DFT results

formula & symmetry & system & method & remark & result \\
\hline
abstraction reaction AlH(CH$_3$)$_2$ + NH$_2$ → Al(CH$_3$)$_2$ + NH$_3$ in the gas phase & - & - & transition-state theory with Eckart tunneling on r²SCAN-D4//ωB97X-D3(BJ) & in ωB97M-V at 300 °C it's limited by collisions, so only an upper bound; overstated, as the saddle lies below the reactants & log10 of the rate constant in cm³ molecule⁻¹ s⁻¹ (100 °C, high-pressure limit) -9.2; log10 of the rate constant in cm³ molecule⁻¹ s⁻¹ (200 °C, high-pressure limit) -9.2; log10 of the rate constant in cm³ molecule⁻¹ s⁻¹ (300 °C, high-pressure limit) -9.1; log10 of the rate constant in cm³ molecule⁻¹ s⁻¹ (400 °C, high-pressure limit) -9.1 \\
aqueous Y-O scission with the HF/H$_3$O⁺ pair as the etchant (YCl$_2$(H$_2$O)-OY(OH)$_2$(H$_2$O) cluster for Y$_2$O$_3$) & - & 3 further explicit waters, etchant at 1 mol/L, its parts already together, a path on which the metal first binds the new group & r²SCAN-D4/SMD//B3LYP-D4 & this method missed its lab check; the change with temperature is unreliable; the metal has fewer neighbors than in many solids, so may react far more easily than its film; the metal may hold too few waters; ωB97M-V's barriers on metals are below measured ones; forms with a further bridge, which can be much lower, were left out & log10 of the Eyring rate per bond in s⁻¹ (80 °C, 1 mol/L of preassociated etchant) 5.1 \\
bare Cu(111) & - & ordered monolayer of the phosphonic acid C4H11O3P (R-PO(OH)2 → RPO3H* + ½ H2, R = butyl), 3.64 molecules per nm², 1 per cell & rev-vdW-DF2 & not checked against measurements & reaction energy per molecule (from the uncoated surface and the gas, negative if favourable) -1.55 eV; reaction energy per area (from the uncoated surface and the gas, negative if favourable) -5.7 eV/nm²; work function of the uncoated surface 5.07 eV \\
an O vacancy holding one H in amorphous In-Ga-Zn oxide (In:Ga:Zn = 5:1:6) & - & - & DFT-r2SCAN & a learned potential made the glass; not checked against measurements; leaves out levels buried in the valence band; some of its traps are shallow in r2SCAN, and may ionise in a larger cell & standard deviation over sites of the filled Kohn-Sham defect level (charge -1) 0.20 eV \\
cerium-doped Hf$_{0.5}$Zr$_{0.5}$O$_2$ in the polar Pca2_1 phase, Ce on 6.25% of cation sites & - & (111) film at -1% biaxial strain, one quasi-random Hf15Zr15Ce2O64 cell, uniform polarization reversal with the polar and spacer layers swapping roles & DFT-PBEsol & not checked against measurements & energy of the reversed state relative to the start, with the dopants left in place -0.6 meV per formula unit; spontaneous polarization (half the charge switched along c) 53.0 μC/cm² \\
180° polarization domain wall on (31$\bar{4}$0) in wurtzite-structure ZnO & - & an IDB* with a kink every 3½ cells, whose step moves those kinks, at -4% biaxial strain across the polar axis & r²SCAN+rVV10 & - & mean bond length of Zn (inside a domain) 1.943 Å; mean bond length of Zn (at the wall) 1.937 Å; mean bond length of Zn (at the moving wall's transition state) 1.934 Å \\
OH/NH-terminated β-Si$_3$N$_4$(0001) (6.0 OH/nm², 6.0 NH/nm²) & - & etch step (*N)2SiF2 + HF(g) + NH3(g) → (*N)SiF3 + *NH + NH3(g) (HF breaking the Si-N back bond, with NH3 as the proton's relay; once the site has reacted with 1 HF; the site also has a dative bond to *NH2), 1.50 nm² cell & HSE06-D3(BJ)//r²SCAN+rVV10 & not checked against measurements; other bonds change too; the surface is metastable, as it has a lower form & reaction energy (from the separated reactants to the separated products, at the best site found) -1.58 eV \\
cubic tungsten & Im$\bar{3}$m & N atoms randomly occupying interstitial sites, 3.0 per 100 lattice sites & r²SCAN on PBEsol geometries & - & density of states at the Fermi level 0.45 states/(eV atom) \\
[SnF$_3$(OH)]2- in aqueous media & - & seesaw, singlet & ωB97M-V/SMD//B3LYP-D4 with no outer waters & - & lowest Wiberg bond order from Sn to F 0.31; highest Wiberg bond order from Sn to F 0.42; Wiberg bond order from Sn to hydroxide 0.56 \\
reaction RhCl$_2$(g) + e⁻ → RhCl⁺(g) + Cl(g) + 2e⁻ & - & - & CCSD(T)//ωB97X-D3(BJ) & not checked against measurements & thermochemical threshold energy at 0 K 12.13 eV \\
an isolated pair of neutral Kr and I atoms & - & lowest electronic state found, relative to the separate atoms & scalar-relativistic CCSD(T) & not checked against measurements & interaction energy (0.4 Å apart) 5289.7 eV; interaction energy (0.45 Å apart) 3753.5 eV; interaction energy (0.5 Å apart) 2757.8 eV; interaction energy (0.6 Å apart) 1602.4 eV; interaction energy (0.7 Å apart) 970.8 eV; interaction energy (0.8 Å apart) 593.2 eV \\
bare Mo(110) & - & reaction MoCl5 → MoCl4* + Cl* at a full inhibitor layer of N,N-dimethylaniline (bound by PhNMe2 → C8H10N* + ½ H2; 2.0 per nm²), less one molecule per cell,, 1.54 nm² cell, gas at 10 Pa & transition-state theory on optB88-vdW//r²SCAN+rVV10 & not checked against measurements; an upper limit; other bonds change too; with estimated vibrations & log10 of the net rate per site in s⁻¹, ignoring competing reactions (250 °C) 4.1; log10 of the net rate per site in s⁻¹, ignoring competing reactions (400 °C) 4.1; log10 of the net rate per site in s⁻¹, ignoring competing reactions (550 °C) 4.0 \\
amorphous 1:1:2 indium-gallium-zinc oxide & - & Ga atom (bonded to 4 O; 2.66 Å from the defect) at interstitial H (charge +1; as a hydroxyl; nearest metals Ga at 2.5 Å, Zn at 2.6 Å, Zn at 2.6 Å, Ga at 2.7 Å and In at 2.7 Å) & LAK on r²SCAN geometries & such values missed their lab check; a learned potential made the glass & quadrupole coupling C_Q of ⁷¹Ga 8.0 MHz \\
RuCp2 adsorbed on bare θ-TaN(0001), ending in Ta & - & coverage 1.12 per nm², intact & vdW-DF2 & partly dissociated, with a bond stretched by over 18%; the surface is metastable, as it has a lower form & shortest bond from adsorbate Ru to surface Ta 2.62 Å \\
Al5Mo & R-3c & randomly placed Mo atoms on Al sites, 6.2 per 100 lattice sites, or 8% of the Al sites & r²SCAN on PBEsol geometries & - & rough share of the projected density of states at the Fermi level (on Al) 15 %; rough share of the projected density of states at the Fermi level (on Mo) 85 % \\
amorphous HfO2 with 6.7 OH per nm² & - & reaction O-H* + Hf(OtBu)4 → O-Hf(OtBu)3* + tBuOH (Hf(OtBu)4 = tetrakis(tert-butoxo)hafnium) at a full inhibitor layer of (dimethylamino)trimethylsilane (bound by SiMe3(NMe2) + H* → SiC3H9* + C2H7N; 2.5 per nm²), less one molecule per cell,, 1.19 nm² cell & r²SCAN+rVV10 & not checked against measurements; crowded by its periodic images; one patch of a glass that a learned potential made & activation barrier (from the adsorbed state) 1.53 eV \\